Simulation summary

We ran HSE06 hybrid DFT on ordered GaP0.75As0.25 (No. 156) and found that its theoretical smallest direct gap is 1.826 eV.
We ran HSE06 hybrid DFT on Ru3Al5 (No. 107) and found that its theoretical band gap is 0.00 eV.
We ran r2SCAN meta-GGA on Cs3Sc2AlSb3H3 (No. 146) and found that its volume is 32.2 Å³ per atom.
We ran GGA-PBEsol on Hf5ScRu4Ga2 (No. 139) and found that its density of states within about 0.4 eV of the Fermi level is 0.492 states/eV per atom, its shear modulus (Hill average) is 70.65 GPa, its Young's modulus (Hill average) is 185.7 GPa, its highest zone-centre vibration of the computed cell is 264.5 cm⁻¹, its energy of mixing from Sc3Ru2Ga and Hf3Ru2Ga in the P4/mmm structure is -14.10 meV/atom and its Poisson's ratio (Hill average) is 0.314.